Calculated properties

low-density non-crystalline InGaZnO$_4$ (mass density 5.24 g/cm³), O atom (bonded to 1 In, 1 Ga and 1 Zn; 2.68 Å from the defect) at interstitial H (charge -1; as a hydroxyl; nearest metals Zn at 2.4 Å, In at 2.7 Å, Zn at 2.8 Å, In at 2.9 Å and In at 2.9 Å) by r²SCAN (remark: not checked against measurements; a learned potential made the glass; it may ionize in a larger cell; metals trap two of the electrons, and in HSE06 such forms are almost never as stable as charge +1; without the cell's charged background, about 0.2 eV higher per unit of positive charge; with the core hole its sign may differ) => O 1s XPS binding energy shift (initial-state approximation) referenced to the mean of all O sites in the defect-free film -0.24 eV, O 1s binding energy shift in the initial-state approximation, relative to the same atom without the defect -0.26 eV